Calculated properties

## monoclinic CsBiCuTe3 (P2_1/m)
r²SCAN+rVV10 results
closest Cu–Te contact distance: 2.55 Å
closest Bi–Te contact distance: 3.06 Å
closest Cs–Te contact distance: 3.82 Å

## trigonal BiScS2 (P3m1)
r²SCAN+rVV10 results
R at λ = 450 nm: 31 %
R at λ = 550 nm: 38 %
R at λ = 633 nm: 34 %
R at λ = 650 nm: 34 %

## triclinic NdPSe4 (P-1)
r²SCAN+rVV10 shifted to the HSE06 gap results
refractive index in the long-wavelength limit: 2.53
electronic dielectric constant: 6.41
RI at 589 nm: 2.75
birefringence Δn at long wavelengths: 0.177
birefringence at 589 nm: 0.225
direct optical absorption onset E_onset at 1 μm⁻¹: 2.48 eV

## orthorhombic CeAg2S3 (Cmmm)
DFT-r2SCAN results
average Bader charge of Ag: 0.47 e
average Bader charge of Ce: 1.97 e
average Bader charge of S: -0.97 e